Formula  Symmetry  System  Method  Remark  Result  measured
orthorhombic Mn5Pt  Cmmm  -  DFT (PBEsol)  doubtful  lowest zone-center optical phonon frequency (negative if imaginary) 137.3 1/cm  -
monoclinic FeIr3Rh  Cm  -  DFT-LDA  not the ground state  magnetic moment 0.50 μB per atom  -
tetragonal TaV2Ga  P4/mmm  -  DFT (PBEsol)  -  average volume per atom 14.5 Å3/atom  -
tetragonal MgCd3Te4  I-42m  -  PET-OMAD-S (machine-learned potential)  -  C44 17.11 GPa; Poisson's ratio from the Hill-averaged bulk and shear moduli 0.358; polycrystalline longitudinal sound velocity 3.196 km s⁻¹; transverse acoustic velocity v_T in polycrystalline form 1.502 km s⁻¹; elastic Debye temperature θ_D 155.4 K  -
orthorhombic Ag2Te  P2_12_12_1  -  PET-OMAD-S+D3(BJ) (machine-learned potential)  -  E_form 0.02 eV/atom  Ag2Te (monoclinic, P21/c): formation enthalpy = -36 kJ/mol (298 K)
Ru2AuAl3  Cmmm  -  vdW-DF-C09  -  calculated band gap 0.00 eV  -
orthorhombic SnO  Pmn2_1  -2% biaxial strain parallel to (001)  DFT-LDA  doubtful: it relaxed to a cell whose proportions differ from the given one's by over 8%  total energy per atom referenced to zero strain 3.074 meV per atom; average in-plane stress (tensile positive) -1.355 GPa  -
orthorhombic Zr2TaN3  Immm  at the lattice parameters of Zr2VN3  r2SCAN meta-GGA  without LO-TO splitting  maximum zone-center phonon frequency (no LO-TO splitting) 549 1/cm  -
Cd2SeTe  I-42d  at 2 GPa  r²SCAN+SOC  -  calculated minimum vertical band gap 0.964 eV  -
monoclinic Ba4CoCuO6  C2/m  -  PET-OMat-S (machine-learned potential)  -  max. Γ phonon freq. (computed cell) 563.1 1/cm  -
cubic MgTiRuIr  F-43m  +1% biaxial strain parallel to (111)  r2SCAN meta-GGA  -  average volume per atom 14.7 Å3/atom  -
triclinic I8Br3Cl  P1  -  r²SCAN+D3(BJ)  -  E_form -0.39 eV/atom  -
cubic FeSi  Pm-3m  (110) in-plane biaxial strain of +2%, no out-of-plane cell relaxation  TPSS  -  total energy per atom referenced to zero strain 14.51 meV per atom; average in-plane stress (tensile positive) 10.68 GPa  -
orthorhombic NbS  Pnma  at the lattice parameters of VS  HSE12  -  electronic density of states near the Fermi level (within about 0.4 eV) 0.335 states/eV per atom  -
cubic Pd2NiSn  Fm-3m  -  DFT (PBEsol)  -  average volume per atom 14.8 Å3/atom  -
hexagonal Pt5Al  P-62m  at the lattice parameters of Pt5In  optB86b-vdW  -  calculated band gap 0.00 eV  -
tetragonal LiIn3  I4/mmm  -  PET-OMAD-S (machine-learned potential)  without LO-TO splitting  maximum zone-center phonon frequency (no LO-TO splitting) 248 1/cm  -
tetragonal LiCuGa2Se4  I-42m  -  DFT (PBEsol)  -  average volume per atom 22.0 Å3/atom  -
kesterite AgCuZnSnSe4  -  -  HSE06 hybrid DFT  -  average volume per atom 25.0 Å3/atom  -
Co2NiSi3P6  C2  +2.4% biaxial strain in the (010) plane, other dimensions held  SevenNet-0 (machine-learned potential)  doubtful: it relaxed to a cell whose proportions differ from the given one's by over 8%  lowest zone-center optical phonon frequency (negative if imaginary) 35.18 1/cm  -
cubic NaIn2GaF6  Fm-3m  -  PET-MAD-S 1.6 (machine-learned potential)  -  VRH shear modulus G 18.40 GPa; Young's modulus E in the Hill approximation 49.48 GPa; C11 88.47 GPa; C12 35.13 GPa; C44 14.30 GPa; Poisson's ratio from the Hill-averaged bulk and shear moduli 0.344  -
hexagonal Zr4GaSnC2  P-6m2  -  AM05  -  E_form -0.84 eV/atom  -
tetragonal BaAgAl  P4/nmm  -  HSEsol  -  average volume per atom 29.0 Å3/atom  -
orthorhombic HfZr4  Immm  -  DFT (PBEsol)  doubtful: the cells may differ in a second way, such as a distortion that only some of them made, so their differences needn't come from the stated change; without LO-TO splitting  maximum zone-center phonon frequency (no LO-TO splitting) 171 1/cm  -